{"formula": "GeSiS₂O₂", "sg": "C2", "xc": "r²SCAN", "remark": "doubtful: the cell and its end members may not have kept one structure", "mixing energy relative to GeSiO₄ and GeSiS₄ in the I4̄ structure [meV/atom]": 66.22}
{"formula": "GeSiSO₃", "sg": "P1", "xc": "PBEsol", "mixing energy relative to GeSiO₄ and GeSiS₄ in the I4̄ structure [meV/atom]": 39.90}